Computed values

crystal	case	theory	remark	result
non-crystalline Ga-Zn oxide of metal composition Ga:Zn = 1:5	O atom (neighbours Ga at 1.85 Å (which has 4 O), Zn at 1.94 Å (4 O), Zn at 1.99 Å (4 O); 2.36 Å from the defect) at an O vacancy (charge +2; the missing O was bonded to 1 Ga and 2 Zn; nearest metals Zn at 2.0 Å, Zn at 2.7 Å, Ga at 2.7 Å, Zn at 2.8 Å and Zn at 3.0 Å)	r2SCAN with half a core hole	such values missed their lab check; a learned potential made the glass; includes a lasting rearrangement of the glass	oxygen K-edge absorption threshold shift ΔE relative to the same atom in the absence of the defect -0.21 eV; defect-induced shift of the same atom's O K-edge absorption centroid 0.08 eV
H_i defect in amorphous In-Hf-Zn oxide, cation ratio In:Hf:Zn = 3:1:2	charge -1, with H bonded to Zn at 1.96 Å, Hf at 2.05 Å, Hf at 2.15 Å, In at 2.37 Å, and 2.29 Å from the nearest O	r²SCAN	a learned potential made the glass; this method's wavenumbers just missed their lab check	maximum harmonic vibrational wavenumber of H 1345 1/cm; net charge on H by Bader partitioning -0.59 e
Zn_W in a-W$_4$N	unweighted average over sites	r²SCAN	not checked against measurements; a learned potential made the glass; only 2 sites gave a value; sites were chosen for an easy hop of the host's atom	dopant–vacancy pair binding energy, adjacent W vacancy, positive if attractive 0.06 eV; migration barrier into a neighboring W vacancy 0.36 eV; vacancy-hop activation energy relative to W self-diffusion (migration barrier difference minus binding energy) -0.64 eV
Nb on Hf's site near the interface of monoclinic HfO2(001) on amorphous SiO2	1.0 Å into the monoclinic HfO2 from interface 2, at a site bonded to 7 O	HSE06	one site in one model; this method missed its lab check	ε(+1/0) − E$_{VBM}$ (monoclinic HfO$_2$) 4.13 eV; E$_{CBM}$(monoclinic HfO$_2$) − ε(+1/0) 1.55 eV; +1/0 CTL referenced to the VBM of amorphous SiO$_2$ 4.74 eV; separation between the amorphous SiO$_2$ conduction-band edge and the +1/0 trap level, E$_C$ − E$_t$ 2.73 eV; ε(0/-1) − E$_{VBM}$ (monoclinic HfO$_2$) 5.13 eV; E$_{CBM}$(monoclinic HfO$_2$) − ε(0/-1) 0.56 eV
CH$_3$OH adsorbed on Br-precovered Mo(321) with 6.3 Br atoms per nm²	simulation cell of 1.11 nm² in the surface plane	rev-vdW-DF2	-	nearest surface Mo distance from adsorbate O 2.31 Å; longest C–H bond in the adsorbed species 1.10 Å; r(C–O) within the adsorbate 1.46 Å; r(O–H) within the adsorbate 1.00 Å
(101) surface of α-cristobalite SiO$_2$ with 4.9 Q³ silanols per nm²	reaction Ge-O-H* + SiH3(NiPr2) → Ge-O-SiH3* + HNiPr2 (next cycle's ligand exchange; following O-H* + GeCl4 → O-GeCl3* + HCl and then O-GeCl3* + H2O → O-GeCl2(OH)* + HCl and then O-GeCl2(OH)* + H2O → O-GeCl(OH)2* + HCl and then O-GeCl(OH)2* + H2O → O-Ge(OH)3* + HCl; the grafted Ge is bonded to one O of the surface), periodic cell with a 1.63 nm² cross section	HSE06-D3(BJ)//r2SCAN+rVV10	-	calculated electronic gap of the thin slab model with its surface states prior to the reaction step 7.57 eV; vacuum-aligned highest occupied eigenvalue of the initial slab -9.00 eV; E$_{LUMO}$ of the slab vs. vacuum (before the step) -1.44 eV; calculated E$_{LUMO}$ − E$_{HOMO}$ of the thin slab after the step (surface states counted, any volatile product removed) 7.19 eV; ε$_{HOMO}$ of the product slab relative to the vacuum level after removal of any volatile product -8.83 eV; position of the reacted slab's lowest empty electronic state relative to E$_{vac}$ after release of any product gas -1.65 eV
a-InGaZnO (In:Ga:Zn = 4:1:1)	In atom (neighbours O at 2.02, 2.04, 2.16 and 2.38 Å; H at 1.78 Å; nearest metal Zn at 3.11 Å; 1.78 Å from the defect) at an O vacancy holding two H (charge 0; as two H on metals; the missing O was bonded to 3 In; nearest metals In at 2.1 Å, In at 2.2 Å, In at 2.2 Å, In at 3.0 Å and In at 3.4 Å)	r²SCAN	such values missed their lab check, which had only other elements; a learned potential made the glass	C_Q (e²qQ/h) of ¹¹⁵In -268 MHz; EFG asymmetry parameter η 0.81
shorted metal-ferroelectric-metal structure of Pca2_1 Hf$_{0.5}$Zr$_{0.5}$O$_2$(111) with Ru(0001) as top and bottom electrodes	6 cation planes thick, ordered alloy, hcp Ru strained to fit the film, abrupt single-domain model, polarization relative to cubic fluorite, Al replacing the metal in the top electrode's first plane, P pointing toward the top interface	PBEsol on r2SCAN+rVV10 geometries	not checked against measurements	top-interface electron Schottky barrier shift with respect to the unmodified interface -0.60 eV